r2SCAN gives tetragonal Fe4AlSb2 in I4/mcm an E_f of 0.16 eV per atom.